Computed values

1. RbNaMg2P2 (P4mm): r2SCAN+rVV10 nearest-neighbour Mg–P distance 2.59 Å, nearest-neighbour Na–P distance 3.23 Å, nearest-neighbour Rb–P distance 3.37 Å
2. Tl2UZrO6 (Fm-3m): r2SCAN meta-GGA nearest-neighbour U–O distance 2.10 Å, nearest-neighbour Zr–O distance 2.12 Å, nearest-neighbour Tl–O distance 2.99 Å
3. TaRhSi (Pnma): r2SCAN meta-GGA nearest-neighbour Rh–Si distance 2.39 Å, nearest-neighbour Ta–Si distance 2.66 Å
4. CaAu2In (P63/mmc): r2SCAN meta-GGA nearest-neighbour Au–In distance 2.85 Å, nearest-neighbour Ca–Au distance 3.10 Å
5. Ti8Al2C3N3 (P-3m1): r2SCAN meta-GGA nearest-neighbour Ti–C distance 2.06 Å, nearest-neighbour Ti–N distance 2.08 Å, nearest-neighbour Ti–Al distance 2.84 Å
6. MnPd3Sn (C2/c): r2SCAN meta-GGA nearest-neighbour Mn–Pd distance 2.66 Å, nearest-neighbour Pd–Sn distance 2.68 Å
7. CaCuAl2 (Cmcm): r2SCAN meta-GGA nearest-neighbour Cu–Al distance 2.49 Å, nearest-neighbour Ca–Cu distance 2.94 Å
8. Ca3Ni4Ga2 (C2/m): r2SCAN meta-GGA nearest-neighbour Ni–Ga distance 2.37 Å, nearest-neighbour Ca–Ni distance 2.84 Å
9. Pt2CuIn (P4/mmm): r2SCAN meta-GGA nearest-neighbour Pt–Cu distance 2.77 Å, nearest-neighbour Pt–In distance 2.77 Å
10. Mg2NiRh (Fm-3m): r2SCAN meta-GGA nearest-neighbour Mg–Ni distance 2.64 Å, nearest-neighbour Mg–Rh distance 2.64 Å
11. SrNi5B2 (Immm): r2SCAN meta-GGA nearest-neighbour Ni–B distance 1.99 Å, nearest-neighbour Sr–Ni distance 2.98 Å
12. K2SiSeS2 (C2/m): r2SCAN+rVV10 nearest-neighbour Si–S distance 2.07 Å, nearest-neighbour Si–Se distance 2.22 Å, nearest-neighbour K–S distance 3.12 Å
13. Zr9C2N4 (P-3c1): r2SCAN meta-GGA nearest-neighbour Zr–N distance 2.28 Å, nearest-neighbour Zr–C distance 2.29 Å
14. K2GaAs2 (P2_1/c): r2SCAN+rVV10 nearest-neighbour Ga–As distance 2.37 Å, nearest-neighbour K–As distance 3.22 Å
15. PuRhHg (Cmcm): r2SCAN meta-GGA nearest-neighbour Rh–Hg distance 2.75 Å, nearest-neighbour Pu–Rh distance 2.80 Å
16. GaIBr (P1): r2SCAN+rVV10 nearest-neighbour Ga–Br distance 2.31 Å, smallest gallium–gallium separation d_min 2.42 Å, nearest-neighbour Ga–I distance 2.51 Å
17. MoCrRhIr (Pmmm): r2SCAN meta-GGA nearest-neighbour Cr–Rh distance 2.70 Å, nearest-neighbour Mo–Ir distance 2.70 Å
18. Sr2La4Mg2RuO12 (I4/mmm): r2SCAN meta-GGA nearest-neighbour Mg–O distance 1.94 Å, nearest-neighbour Ru–O distance 1.94 Å, nearest-neighbour La–O distance 2.33 Å, nearest-neighbour Sr–O distance 2.34 Å
19. PdIn8Sn2 (C2/m): r2SCAN meta-GGA nearest-neighbour Pd–In distance 2.80 Å, nearest-neighbour In–Sn distance 3.08 Å
20. Hf8C3N4 (C2/m): r2SCAN meta-GGA nearest-neighbour Hf–N distance 2.24 Å, nearest-neighbour Hf–C distance 2.27 Å
21. Sr2Mg15In2 (R-3m): r2SCAN meta-GGA smallest magnesium–magnesium separation d_min 3.01 Å, smallest indium–indium separation d_min 3.03 Å, nearest-neighbour Sr–In distance 3.59 Å
22. V5Mn6Ga (Immm): r2SCAN meta-GGA nearest-neighbour V–Mn distance 2.56 Å, nearest-neighbour Mn–Ga distance 2.62 Å
23. Cs6AuBr2Cl3 (C2/m): r2SCAN+rVV10 nearest-neighbour Cs–Cl distance 3.47 Å, nearest-neighbour Cs–Au distance 3.58 Å, nearest-neighbour Cs–Br distance 3.59 Å
24. K5SnAs3 (P2_1/c): r2SCAN+rVV10 nearest-neighbour Sn–As distance 2.63 Å, nearest-neighbour K–As distance 3.28 Å